wurtzite silicon carbide by PBEsol → wavenumber of the lowest-lying optical phonon at the Brillouin zone centre (negative if imaginary) 252.2 cm^-1
trigonal Be2CaAs2 [P-3m1], +2% uniaxial deformation along [0001], cell otherwise fixed by r²SCAN → wavenumber of the lowest-lying optical phonon at the Brillouin zone centre (negative if imaginary) 90.78 cm^-1
trigonal Cd2STe [P3m1] by r²SCAN → wavenumber of the lowest-lying optical phonon at the Brillouin zone centre (negative if imaginary) 32.24 cm^-1
orthorhombic HfTeO4 [Cmmm] by SevenNet-l3i5 (machine-learned potential) → wavenumber of the lowest-lying optical phonon at the Brillouin zone centre (negative if imaginary) -296.1 cm^-1
hexagonal CuTi [P-6m2] by MACE-MPA-0 (machine-learned potential) → wavenumber of the lowest-lying optical phonon at the Brillouin zone centre (negative if imaginary) 116.4 cm^-1
trigonal ZnHgSe2 [P3m1] by Stillinger-Weber (force field) → wavenumber of the lowest-lying optical phonon at the Brillouin zone centre (negative if imaginary) 25.01 cm^-1
BN [Fmm2], +1.5% biaxial strain in the (010) plane by r²SCAN+rVV10 → wavenumber of the lowest-lying optical phonon at the Brillouin zone centre (negative if imaginary) 770.5 cm^-1
tetragonal LiInTe2 (lithium indium telluride) [P-4m2] by revPBE → wavenumber of the lowest-lying optical phonon at the Brillouin zone centre (negative if imaginary) 47.36 cm^-1
FeSe, sheet, +0.8% biaxial strain in its plane by PBE (remark: doubtful) → wavenumber of the lowest-lying optical phonon at the Brillouin zone centre (negative if imaginary) 146.7 cm^-1
tetragonal HfTiCN [P4/mmm], under biaxial strain of -1% in the (001) plane by PBEsol → wavenumber of the lowest-lying optical phonon at the Brillouin zone centre (negative if imaginary) 228.2 cm^-1
WO3 [Pm-3m], -2% uniaxial strain along [110] by PBEsol (remark: doubtful) → wavenumber of the lowest-lying optical phonon at the Brillouin zone centre (negative if imaginary) -309.8 cm^-1
polar orthorhombic zirconium dioxide, 7.5 GPa by PBEsol → wavenumber of the lowest-lying optical phonon at the Brillouin zone centre (negative if imaginary) 132.7 cm^-1, one-third of the trace of the high-frequency dielectric tensor 5.535, directionally averaged long-wavelength refractive index 2.353 [experimental value: ZrO2 (phase not stated) at ambient pressure: electronic permittivity = 4.8 (from refractive index squared), refractive index = 2.19 (average index)]